Computed values

bare α-Al2O3(0001), surface Al atom (bonded to 3 O and H; 0.4 Å above the adsorbate-free surface's top heavy atom) beside intact adsorbed SiH2I2, coverage 0.73 per nm² by PBEsol ΔSCF on r²SCAN+rVV10 geometries (remark: its lab check passed, but had no case like this; at best metastable, as a reacted form is lower) => Al 2p3/2 binding energy shift relative to the substrate peak 0.52 eV
pristine RuAl(110), surface Al atom (bonded to 6 Ru and 3 Al, and to S of the adsorbate; level with the adsorbate-free surface's top heavy atom) beside intact adsorbed COS, surface coverage 1.00 nm⁻² by PBEsol ΔSCF on r²SCAN+rVV10 geometries (remark: its lab check passed, but had no case like this; at best metastable, as a reacted form is lower) => Al 2p3/2 binding energy shift relative to the substrate peak 0.52 eV